Calculations on NbTeF2 [P4/mmm] with MACE-MPA-0 (machine-learned potential) yield a volume of 23 Å3/atom.

With GGA-PBEsol, we obtain for a sheet of InOCl an IP of 7.7 eV.